Computed values

crystal & symmetry & theory & remark & result \\
\hline
Co7Cr5Ga4 & P-43m & r2SCAN meta-GGA & - & maximum magnetic moment on an individual atom 2.59 μ_B; magnetization 0.58 T; abs((N_↑ − N_↓)/(N_↑ + N_↓)) at E_F 79 % \\
Au4CaMn2 & I4/mmm & r2SCAN meta-GGA & - & maximum magnetic moment on an individual atom 4.15 μ_B; magnetization 0.00 T; abs((N_↑ − N_↓)/(N_↑ + N_↓)) at E_F 0.00 %; energy of the lowest non-ferromagnetic order relative to the ferromagnetic state -152 meV per magnetic atom \\
V5Mn2Zn3 & Pmma & r2SCAN meta-GGA & the magnetic order is undecided & maximum magnetic moment on an individual atom 3.16 μ_B; magnetization 0.04 T; abs((N_↑ − N_↓)/(N_↑ + N_↓)) at E_F 4 % \\
titanium monotelluride & Pnma & r2SCAN+rVV10 & - & maximum magnetic moment on an individual atom 0.97 μ_B; magnetization 0.00 T; abs((N_↑ − N_↓)/(N_↑ + N_↓)) at E_F 0.00 %; energy of the lowest non-ferromagnetic order relative to the ferromagnetic state -19 meV per magnetic atom \\
Fe4S3 & P4/nmm & r2SCAN+rVV10 & - & maximum magnetic moment on an individual atom 2.91 μ_B; magnetization 0.00 T; abs((N_↑ − N_↓)/(N_↑ + N_↓)) at E_F 0.00 %; energy of the lowest non-ferromagnetic order relative to the ferromagnetic state -194 meV per magnetic atom \\
Cu2FeF6 & Pnnn & r2SCAN+U & - & maximum magnetic moment on an individual atom 3.53 μ_B; magnetization 0.41 T \\
iron(III) sulfide & R-3c & r2SCAN+rVV10 & - & maximum magnetic moment on an individual atom 3.39 μ_B; magnetization 0.00 T; energy of the lowest non-ferromagnetic order relative to the ferromagnetic state -174.3 meV per magnetic atom \\
FeMnSe2 & I-42d & r2SCAN meta-GGA & - & maximum magnetic moment on an individual atom 4.21 μ_B; magnetization 0.12 T; energy of the lowest non-ferromagnetic order relative to the ferromagnetic state -184 meV per magnetic atom \\